DFT results

Mn4ScNaAs4 [C2/m]; MACE-MPA-0 (machine-learned potential); shear modulus (VRH average) 26.86 GPa; VRH-averaged elastic modulus E 71.17 GPa; Poisson's ratio from the Hill-averaged bulk and shear moduli 0.325; longitudinal sound speed in the polycrystalline material 4.184 km s⁻¹; isotropic aggregate VS 2.132 km s⁻¹; Debye characteristic temperature from elastic data 279.4 K